| crystal | symmetry | system | theory | remark | result |
|---|---|---|---|---|---|
| Ir2MnTi | Fm-3m | - | r2SCAN | - | largest site-resolved magnetic moment 3.94 Bohr magnetons; saturation magnetization 0.99 T; absolute spin polarisation at the Fermi level 19 %; ferromagnetic stabilization energy relative to the lowest competing magnetic order 64 meV per magnetic atom |
| Rb2TiB2O6 | R-3m | ISPIN = 1 | r²SCAN+rVV10 | - | bulk elastic modulus 88 GPa |
| AuAg3O2 | C2/m | - | HSE06 | - | calculated smallest valence-to-conduction band separation at the same k-point 1.63 eV |
| Cs2Cu3ZrF12 | P21/m | - | r2SCAN | the magnetic order is undecided | net spin moment 0.06 Bohr magnetons per atom |